InGa3Al2N6 (P2, monoclinic), neutral V_N (next to 1 Al, 2 Ga and 1 In), 24-atom supercell; AM05 (remark: doubtful: the moment doesn't fit the electron count, so bands are partly filled on this k-mesh); net magnetic moment of the simulation cell (spin only) 0.778 Bohr magnetons; largest atomic spin magnetic moment 0.180 Bohr magnetons
KLaTi2O6 (P4/mmm, tetragonal), N_O (site 2 of 3), N doping level: 8.33%; LDA; net magnetic moment of the simulation cell (spin only) 1 Bohr magnetons; largest atomic spin magnetic moment 0.748 Bohr magnetons
FrCuO (Cmcm), F substituting for O, 12.5% F; HSE06 (remark: doubtful); net magnetic moment of the simulation cell (spin only) 0.015 Bohr magnetons; largest atomic spin magnetic moment 0.001 Bohr magnetons
GaAl3B2As6 (P3m1, trigonal), Si_As (site 3 of 6), 1 of 24 replaced; HSE06 (remark: doubtful); net magnetic moment of the simulation cell (spin only) 0.000 Bohr magnetons; largest atomic spin magnetic moment 0.000 Bohr magnetons